When GaScSiZn (Pmmm) is calculated with r2SCAN, the absorptive part of the interband relative permittivity at 0.5 eV is 27, the absorptive part of the interband relative permittivity at 0.75 eV is 24, the absorptive part of the interband relative permittivity at 1 eV is 20, the absorptive part of the interband relative permittivity at 1.25 eV is 19, the absorptive part of the interband relative permittivity at 1.5 eV is 27 and the absorptive part of the interband relative permittivity at 2 eV is 34.
When NbCo4Ru (F-43m) is calculated with r2SCAN, the absorptive part of the interband relative permittivity at 0.5 eV is 146, the absorptive part of the interband relative permittivity at 0.75 eV is 95, the absorptive part of the interband relative permittivity at 1 eV is 65, the absorptive part of the interband relative permittivity at 1.25 eV is 43, the absorptive part of the interband relative permittivity at 1.5 eV is 34 and the absorptive part of the interband relative permittivity at 2 eV is 29.
When In₂Pd₉Pt (P4/mmm) is calculated with r2SCAN, the absorptive part of the interband relative permittivity at 0.5 eV is 116, the absorptive part of the interband relative permittivity at 0.75 eV is 75, the absorptive part of the interband relative permittivity at 1 eV is 61, the absorptive part of the interband relative permittivity at 1.25 eV is 38, the absorptive part of the interband relative permittivity at 1.5 eV is 28 and the absorptive part of the interband relative permittivity at 2 eV is 17.
When PtTi₂Zn (I4/mmm) is calculated with r2SCAN, the absorptive part of the interband relative permittivity at 3 eV is 13 and the absorptive part of the interband relative permittivity at 5 eV is 8.9.
We ran r2SCAN on Mg3Pd2Zn3 (Cmcm) and found that its absorptive part of the interband relative permittivity at 3 eV is 9.1 and its absorptive part of the interband relative permittivity at 5 eV is 3.5.
When BaNiO3-type barium titanium trisulfide is calculated with r2SCAN, the absorptive part of the interband relative permittivity at 0.5 eV is 11, the absorptive part of the interband relative permittivity at 0.75 eV is 14, the absorptive part of the interband relative permittivity at 1 eV is 3.7, the absorptive part of the interband relative permittivity at 1.25 eV is 1.8, the absorptive part of the interband relative permittivity at 1.5 eV is 1.8 and the absorptive part of the interband relative permittivity at 2 eV is 8.0.
When Co₂TiV (P4/mmm) is calculated with r2SCAN, the absorptive part of the interband relative permittivity at 0.5 eV is 34, the absorptive part of the interband relative permittivity at 0.75 eV is 20, the absorptive part of the interband relative permittivity at 1 eV is 18, the absorptive part of the interband relative permittivity at 1.25 eV is 19, the absorptive part of the interband relative permittivity at 1.5 eV is 18 and the absorptive part of the interband relative permittivity at 2 eV is 21.
When BaAgAl6 (P4/mmm) is calculated with r2SCAN, the absorptive part of the interband relative permittivity at 0.5 eV is 56, the absorptive part of the interband relative permittivity at 0.75 eV is 32, the absorptive part of the interband relative permittivity at 1 eV is 24, the absorptive part of the interband relative permittivity at 1.25 eV is 25, the absorptive part of the interband relative permittivity at 1.5 eV is 19 and the absorptive part of the interband relative permittivity at 2 eV is 26.
We ran r2SCAN on Ga₄Pt₂ScY (Amm2) and found that its absorptive part of the interband relative permittivity at 3 eV is 12 and its absorptive part of the interband relative permittivity at 5 eV is 9.7.
We ran r2SCAN on ZrMnCoP2 (I-4m2) and found that its absorptive part of the interband relative permittivity at 3 eV is 15 and its absorptive part of the interband relative permittivity at 5 eV is 12.
When RhTa (P4/mmm) is calculated with r2SCAN, the absorptive part of the interband relative permittivity at 3 eV is 20 and the absorptive part of the interband relative permittivity at 5 eV is 13.
When LaRhSi₂ (Pnma) is calculated with r2SCAN, the absorptive part of the interband relative permittivity at 3 eV is 14 and the absorptive part of the interband relative permittivity at 5 eV is 8.8.